First-principles data

initial complex of TiHI3 with AlH3 on the gas-phase ligand-exchange pathway to TiH2I2 + AlH2I, singlet by ωB97X-D3(BJ) => Ti-I internuclear distance for the bond broken in going from reactants to products 2.53 Å, Mayer bond order for the titanium–iodine bond that undergoes cleavage in the reaction 1.30, Al-H internuclear distance for the bond broken in going from reactants to products 1.67 Å, Mayer bond order for the aluminum–hydrogen bond that undergoes cleavage in the reaction 0.57, d(Ti–H) for the bond formed by the reaction 1.90 Å, MBO(Ti–H) for the bond formed during the reaction 0.39
the gas-phase protolysis Ti(NH2)3I + NH3 → Ti(NH2)4 + HI by ωB97X-D3(BJ) => Ti–I interatomic distance for the bond that reacts in the first reactant 2.59 Å, Mayer bond order (MBO) of the reactive Ti–I bond in the first reactant 0.99, Ti partial charge in the first reactant (Hirshfeld scheme) 0.49 e, length of the hydrogen–nitrogen bond that reacts in the second reactant 1.01 Å, second-reactant Mayer bond order for the H–N bond that undergoes reaction 1.00